First-principles data

At the fully quasi-harmonic phonons in HSE06 (with r2SCAN's k-mesh correction) level, LuBa26O26N [Fm-3m] shows a mean linear thermal expansion at 300 K in the full quasi-harmonic approximation by HSE06 of 18.2 10⁻⁶/K.
At the fully quasi-harmonic phonons in HSE06 (with r2SCAN's k-mesh correction) level, PaNdO4 [Fd-3m] shows a mean linear thermal expansion at 300 K in the full quasi-harmonic approximation by HSE06 of 10.4 10⁻⁶/K.